DFT results

triclinic C₁₂H₂₀N₁₀O₆Zn in P-1, triclinic by r2SCAN + SOC => valence spin splitting 0.00 meV, valence spin splitting coefficient α 0.00 eV Å, conduction spin splitting 0.00 meV, conduction spin splitting coefficient α 0.00 eV Å
orthorhombic BaPb₃Ti₄O₁₂ in Pmm2, orthorhombic by r2SCAN meta-GGA => mean Bader charge (Ba) 1.58 e, mean Bader charge (Pb) 1.43 e, mean Bader charge (Ti) 2.29 e, mean Bader charge (O) -1.25 e
tetragonal LaScMgSn₂ in I-4m2, tetragonal by r2SCAN meta-GGA => formation energy -0.67 eV/atom
C8H18Cd2Cl4N2O6 in P21/c by HSE06 hybrid DFT => theoretical least direct gap 5.75 eV, theoretical band gap with spin-orbit coupling 5.75 eV
hexagonal Sc₃Pd₂Al₃ in P-62m, hexagonal by r2SCAN meta-GGA => unscreened plasma energy of free electrons 3.90 eV, least unscreened plasma energy over polarisations 2.81 eV, lowest plasmon 12.99 eV, plasmonic quality −ε1/ε2 at 633 nm 0.28, sunlight absorbed by an opaque piece 37 %, daylight through a 10 nm film 26 %
Cr(NH3)2HP2O7·3H2O in P-1 by r2SCAN+U+rVV10 shifted to the HSE06 gap => onset of direct absorption at 1 per μm 5.99 eV, theoretical onset above band gap 0.14 eV, onset of direct absorption at 10 per μm 7.00 eV, direct absorption at 589 nm 0.00 per μm, efficiency of an ideal solar cell 0.5 μm thick by direct absorption 0.0 %
monoclinic AsP₃ in Cm, monoclinic by r2SCAN+rVV10 => hole mass (at 8° from c) 0.087 m_e, hole mass (at 8° from the normal to the bc plane) 0.50 m_e, hole mass (along b) 0.88 m_e
monoclinic Sc₃MgHf in P2₁/m, monoclinic by r2SCAN meta-GGA => field gradient Vzz (Mg) -0.45 ×10²¹ V/m², field gradient's asymmetry (Mg) 0.60, quadrupole coupling size (Mg) 2.17 MHz, highest NQR line (Mg) 0.613 MHz, field gradient Vzz (Hf) 4.28 ×10²¹ V/m², field gradient's asymmetry (Hf) 0.62
triclinic C₁₂H₁₂CdN₁₂ in P-1, triclinic by r2SCAN+rVV10 => elastic constant (C11) 40.2 GPa, elastic constant (C12) 23.4 GPa, elastic constant (C13) 21.1 GPa, elastic constant (C22) 24.8 GPa, elastic constant (C23) 14.8 GPa, elastic constant (C33) 29.0 GPa
orthorhombic CuHgSBr in Pbam, orthorhombic by r2SCAN meta-GGA => electron mass (along b) 0.22 m_e, electron mass (along a) 0.23 m_e, electron mass (along c) 0.39 m_e
orthorhombic Sr₃AgSn₂ in Pnma, orthorhombic by HSE06 hybrid DFT => theoretical band gap 0.00 eV
Zr4GaSnN2 in P-6m2 by r2SCAN meta-GGA => mean interband ε2 from 800 to 2500 nm 30
orthorhombic Sr₂GaSn₆ in Amm2, orthorhombic by r2SCAN meta-GGA => states at the Fermi level 0.29 per eV per atom
Cs4OBr2 in I4/mmm by r2SCAN + SOC => valence spin splitting 0.00 meV, valence spin splitting coefficient α 0.00 eV Å, conduction spin splitting 0.00 meV, conduction spin splitting coefficient α 0.00 eV Å
triclinic CuV₆O₁₅ in P1, triclinic by r2SCAN+U => mean Bader basin volume (Cu) 12.3 Å³, mean Bader basin volume (V) 6.8 Å³, mean Bader basin volume (O) 13.7 Å³
tetragonal HfRu₅Al₄ in P4/mmm, tetragonal by r2SCAN meta-GGA => bulk modulus 216 GPa
CaAgAu2Ga in I-4m2 by r2SCAN meta-GGA => field gradient Vzz (Ga) -1.81 ×10²¹ V/m², field gradient's asymmetry (Ga) 0.00, quadrupole coupling size (Ga) 7.47 MHz, highest NQR line (Ga) 3.73 MHz
tetragonal Ca₂La₂Ru in P4/mmm, tetragonal by r2SCAN meta-GGA => permittivity at 633 nm (ε1) -4.8, permittivity at 633 nm (ε2) 15
tetragonal ZrPt₁₂In₃ in P4/mmm, tetragonal by r2SCAN meta-GGA => unscreened plasma energy of free electrons 3.52 eV, least unscreened plasma energy over polarisations 2.96 eV, lowest plasmon 22.91 eV, sunlight absorbed by an opaque piece 40 %, daylight through a 10 nm film 11 %, width of hyperbolic range 0.00 eV
tetragonal Sr₂AgBi in P4/mmm, tetragonal by r2SCAN+rVV10 => nearest neighbours (Sr–Ag) 3.46 Å, nearest neighbours (Sr–Bi) 3.46 Å
orthorhombic Pd₄Sb in Cmmm, orthorhombic by r2SCAN meta-GGA => mean Bader charge (Pd) -0.18 e, mean Bader charge (Sb) 0.73 e
tetragonal Ca₂Rh₄GaGe₃ in P-4m2, tetragonal by r2SCAN meta-GGA => absorption of a small sphere in water (400 to 700 nm) 23 μm²/μm³, absorption of a small sphere in water (700 to 1350 nm) 5.2 μm²/μm³
monoclinic Ba₃Ag₄In₇ in C2/m, monoclinic by r2SCAN meta-GGA => mean Bader charge (Ba) 1.21 e, mean Bader charge (Ag) -0.63 e, mean Bader charge (In) -0.16 e
monoclinic Cs₂RbTlBr₆ in P2₁/c, monoclinic by r2SCAN+rVV10 => mean Bader basin volume (Cs) 40.5 Å³, mean Bader basin volume (Rb) 27.7 Å³, mean Bader basin volume (Tl) 19.3 Å³, mean Bader basin volume (Br) 42.9 Å³
C3H9SBr in P21/m by r2SCAN+rVV10 => quadrupole coupling size (Br) 6.33 MHz, highest NQR line (Br) 3.58 MHz
Ni3Pt2 in Pm by r2SCAN meta-GGA (remark: metallic, and in good metals electrons carry most of the heat) => bulk over shear modulus 2.39, longitudinal sound speed 4.78 km/s, transverse sound speed 2.48 km/s, mean sound speed 2.77 km/s, Debye temperature 353 K, minimum lattice thermal conductivity 0.99 W/(m K)
cubic Cs₂TlCrF₆ in Fm-3m, cubic by r2SCAN+U => theoretical least direct gap 4.11 eV, theoretical band gap with spin-orbit coupling 3.91 eV
Ti2TaAl in P4/mmm by r2SCAN meta-GGA => shear modulus 54.9 GPa, Young's modulus 143 GPa, Poisson ratio 0.30, density 7.42 g/cm³, hydrostatic bulk modulus 121 GPa, universal anisotropy index 2.3
Sc4NiPt2Ag in R-3m by r2SCAN meta-GGA => states at the Fermi level 0.59 per eV per atom
orthorhombic Zr₃Ti₂Cu₃ in Immm, orthorhombic by r2SCAN meta-GGA => electrons per atom (filled shells, Zr 4d) 3.3, band centre from the Fermi level (filled shells, Zr 4d) -1.85 eV, electrons per atom (filled shells, Ti 3d) 2.9, band centre from the Fermi level (filled shells, Ti 3d) -1.29 eV, electrons per atom (filled shells, Cu 3d) 9.6, band centre from the Fermi level (filled shells, Cu 3d) -3.47 eV
YRh4Ge2 in Pnma by r2SCAN meta-GGA => formation energy -0.79 eV/atom
trigonal Ba₃ZnRuIrO₉ in P-3m1, trigonal by r2SCAN meta-GGA => electrons per atom (filled shells, Ba 5p) 5.9, band centre from the valence band top (filled shells, Ba 5p) -12.04 eV, electrons per atom (filled shells, Zn 3d) 9.9, band centre from the valence band top (filled shells, Zn 3d) -5.89 eV, electrons per atom (filled shells, Ru 4d) 5.6, band centre from the valence band top (filled shells, Ru 4d) -4.92 eV